First-principles data

Task: estimate the r2SCAN result for a (101̄3)-oriented Sc₂Os₃Al surface (P6₃/mmc).
Answer: surface formation energy 2.18 J/m²

Task: estimate the r²SCAN+rVV10 result for a (001)-oriented Li₃InSe₂Cl₂ surface (P4̄m2).
Answer: surface formation energy 0.47 J/m²

Task: estimate the r2SCAN result for a (301)-oriented Na₃SrNb₄O₁₂ surface (Im3̄).
Answer: surface formation energy 1.34 J/m²

Task: estimate the r2SCAN result for a (130)-oriented YRhO₃ surface (Pnma) (remark: may be polar).
Answer: surface formation energy 1.96 J/m²

Q: What does r²SCAN+rVV10 give for the (0001) surface of BaSn2TeSe2 (P-3m1)?
A: The surface formation energy is 0.37 J/m².

Task: estimate the LDA result for the (100) surface of Ta6Ga2Ge9As (C2).
Answer: surface formation energy 2.06 J/m²

Q: What does r2SCAN give for a (110)-oriented La₃Si₆N₁₁ surface (P4bm)?
A: The surface formation energy is 2.14 J/m².

Q: What does r²SCAN+rVV10 give for a (010)-oriented H₄Si₂C₂OF₂ surface (Imm2)?
A: The surface formation energy is 0.12 J/m².

Task: estimate the r2SCAN result for a (100)-oriented BaTiN₂ surface (P2₁/c).
Answer: surface formation energy 0.51 J/m²

Q: What does r2SCAN give for the (011) surface of K2TaNbO6 (Amm2)?
A: The surface formation energy is 0.88 J/m².

Task: estimate the r2SCAN result for a (310)-oriented Ag₁₂PbMg₅Ge₆Se₂₄ surface (C2).
Answer: surface formation energy 0.31 J/m²

Task: estimate the r2SCAN result for the (100) surface of Ag7MgBeAl7Te16 (P2).
Answer: surface formation energy 0.29 J/m²

Task: estimate the r2SCAN result for a (101̄1)-oriented Mg₁₃Zn₁₃In₂Te₁₄Se₁₄ surface (R3) (remark: may be polar).
Answer: surface formation energy 0.49 J/m²

Q: What does r2SCAN give for the (010) surface of Hf3ReOsHg2 (Cmcm)?
A: The surface formation energy is 0.58 J/m².

Task: estimate the r2SCAN result for a (201̄)-oriented KCr₃Ir₂S₈ surface (C2/m).
Answer: surface formation energy 0.42 J/m²

Q: What does r²SCAN+D4 give for a (0001)-oriented ScTe₃ surface (P3̄m1)?
A: The surface formation energy is 0.11 J/m².

Q: What does r2SCAN give for a (109)-oriented Ir₃BeGa₂ surface (P4mm)?
A: The surface formation energy is 1.95 J/m².

Task: estimate the r2SCAN result for a (331)-oriented pyrochlore Lu₂Pt₂O₇ surface (remark: may be polar).
Answer: surface formation energy 2.01 J/m²

Task: estimate the r2SCAN result for the (21-30) surface of Sc4ZrNb3Al6 (P6mm).
Answer: surface formation energy 1.87 J/m²

Q: What does r²SCAN+rVV10 give for a (130)-oriented RbFeSe₂ surface (C2/c)?
A: The surface formation energy is 0.29 J/m².

Q: What does r²SCAN+rVV10 give for a (114)-oriented Na₂LiBa₄AgTe₄F₄ surface (P4̄m2)?
A: The surface formation energy is 0.59 J/m².

Task: estimate the r²SCAN+rVV10 result for a (101)-oriented Zn₁₉SnTe₂₀ surface (I4̄).
Answer: surface formation energy 0.53 J/m²

Task: estimate the r2SCAN result for a (0001)-oriented Pd₃Al₄Ge surface (R3m).
Answer: surface formation energy 1.09 J/m²

Task: estimate the r2SCAN result for a (110)-oriented CaBi₂O₄ surface (P4₂/mbc).
Answer: surface formation energy 0.41 J/m²